First-principles data

crystal & space group & case & functional & remark & surface energy γ [J/m2] \\
\hline
Co₂Ni₄Pd₃(001) surface & C2/m, No. 12 & 22.0 Å thin film & EAM (force field) & - & 1.8 \\
Co2AlSi & Fm-3m & (110) surface, 3.9 Å film & HSE06 & doubtful: it includes the strain energy of another functional's geometry & 1.8 \\
F₃InTl(100) surface & I4/mmm, No. 139 & 4.3 Å thin film & vdW-DF2 & doubtful: it includes the strain energy of another functional's geometry & 0.4 \\
AgCu₂GaSc₄(101̄0) surface & R3̄m, No. 166 & 5.4 Å thin film & r2SCAN+D3(BJ) & - & 1.7 \\
Cu₂MgSe₂(112̄0) surface & R3̄m, No. 166 & 3.9 Å thin film & MACE-MPA-0 (machine-learned potential) & - & 0.3 \\
Br₅Fr₄Rb(100) surface & Immm, No. 71 & 5.1 Å thin film & SCAN+rVV10 & doubtful: it includes the strain energy of another functional's geometry & 0.2 \\
Ag₂Ca₄Ga(101̄1) surface & R3̄m, No. 166 & 13.1 Å thin film & PBEsol & - & 0.7 \\
K₂UO₄ (potassium uranate) & I4/mmm, No. 139 & (001) surface, 19.8 Å thin film & HSEsol & doubtful: it includes the strain energy of another functional's geometry & 0.2 \\
AgHfSc(010) surface & Pnma, No. 62 & 9.5 Å thin film & r2SCAN & - & 1.6 \\
NiRu₃(112̄0) surface & P6̄m2, No. 187 & 8.0 Å thin film & r2SCAN & - & 3.2 \\
CuO₄Y₂(110) surface & Cmce, No. 64 & 9.8 Å thin film & r2SCAN & - & 1.7 \\
AuMgPdZn(110) surface & F4̄3m, No. 216 & 13.3 Å thin film & PET-OMat-S (machine-learned potential) & - & 0.9 \\
MoN₄Sc₃(110) surface & P2/c, No. 13 & 7.9 Å thin film & PBEsol & - & 2.2 \\
Mo₂Nb₃W₂(101̄1) surface & R3̄m, No. 166 & 11.5 Å thin film & r2SCAN+SOC & doubtful: it includes the strain energy of another functional's geometry & 3.4 \\
Au₂NbZn₃(101) surface & P4/mmm, No. 123 & 8.3 Å thin film & SOGGA & doubtful: it includes the strain energy of another functional's geometry & 1.7 \\
IrTaZn₂(100) surface & I4̄m2, No. 119 & 8.3 Å thin film & PBEsol & - & 2.2 \\
As₄In₅P(110) surface & I4/mmm, No. 139 & 11.2 Å thin film & r2SCAN & - & 0.4 \\
ZrCoNiSn & F-43m & (110) surface, 4.4 Å film & LDA & doubtful: it includes the strain energy of another functional's geometry & 1.7 \\
IrRuScZr(110) surface & F4̄3m, No. 216 & 11.4 Å thin film & PBEsol & - & 2.2 \\
AlCoLa(001) surface & P2₁/c, No. 14 & 10.1 Å thin film & r2SCAN+rVV10 & - & 1.5 \\
Sc3ZnGa3Ge2 & P-62m & (10-10) surface, 5.9 Å film & PBEsol & - & 1.2 \\
HfN₄NbZr₂(110) surface & P4/mmm, No. 123 & 9.0 Å thin film & PBEsol & - & 1.5 \\
AgLa₂Mg₄Pt(110) surface & Amm2, No. 38 & 9.7 Å thin film & HSEsol & doubtful: it includes the strain energy of another functional's geometry & 1.2 \\
MgLaSn & I4/mmm & (001) surface, 8.2 Å film & r2SCAN & - & 0.6 \\
Hf4ZrC2N3 & C2/m & (100) surface, 14.0 Å film & HSE12 & doubtful: it includes the strain energy of another functional's geometry & 2.9 \\
CuMg₃Y₂(101̄0) surface & P6₃/mmc, No. 194 & 10.2 Å thin film & HSE06 & doubtful: it includes the strain energy of another functional's geometry & 0.9 \\
AgLa₂Si(010) surface & P2₁/m, No. 11 & 6.6 Å thin film & PET-MAD-S 1.6 (machine-learned potential) & - & 1.0 \\
LaPt & Fm-3m & (110) surface, 4.2 Å film & sX-LDA & doubtful: it includes the strain energy of another functional's geometry & 1.0 \\
Bi₂FeHfO₆(010) surface & P2₁/c, No. 14 & 12.0 Å thin film & TM & doubtful: it includes the strain energy of another functional's geometry & 1.0 \\
Cu₂FrRbTe₂(010) surface & Cm, No. 8 & 4.3 Å thin film & r2SCAN & - & 0.4 \\
Pd3Cu & P63/mmc & (0001) surface, 4.4 Å film & HSE06 & doubtful: it includes the strain energy of another functional's geometry & 1.3 \\
Ag₂GeK₂Se₄(010) surface & Fddd, No. 70 & 6.8 Å thin film & PBEsol & - & 0.2 \\